DFT results

Formula; Space group; Case; Functional; Remark; ²⁹Si isotropic hf coupling (Axx + Ayy + Azz)/3 [MHz]; b(²⁹Si) (A∥ = a + 2b) [MHz]
diamond cubic elemental silicon; No. 227; H(i)-Au(Si) complex, charge 0, spin 1, about Cs symmetry, nucleus: Si with 4 Si at 2.36 Å, 5.97 Å from the atom with the most spin, mean of 2 alike; DFT-HSE06; "the ground state is unsure; the isotropic part lacks core polarization"; -11.0; -2.36